Computed values

Q: What does DFT (PBEsol) give for Pb2AlTi5(101) in I4/mcm (9.3 Å thick)?
A: The density of states within about 0.2 eV of the Fermi level is 1.371 states/eV per atom.

Q: What does hybrid DFT (HSE06) give for the (010) surface of MgAg5Ga6 in C2/m (4.4 Å film)?
A: The work function is 4.57 eV.

Q: What does DFT (r2SCAN) give for a substitutional cadmium impurity at the gold site in Au2Zr in I4/mmm (site fraction 1/18)?
A: The lattice constant a is 3.575 Å, the lattice constant c is 8.861 Å, the mean distance from the doped site to its 10 nearest neighbours is 2.951 Å and the change in volume per atom is 0.695 %.

Task: estimate the DFT (r2SCAN) result for a neutral aluminum-site vacancy (next to 2 Ag and 10 Cu) in Al3Cu7Ag2 in Imm2 (supercell size: 36 atoms).
Answer: density of states within about 0.4 eV of the Fermi level 0.286 states/eV per atom